{"formula": "monoclinic Sr4RhPt", "sg": "C2/c", "xc": "SevenNet-l3i5 (machine-learned potential)", "heat of formation [eV per atom]": -0.47}
{"formula": "orthorhombic Hf10Zn4AlGa", "sg": "Cmmm", "xc": "r2SCAN+rVV10", "heat of formation [eV per atom]": -0.23}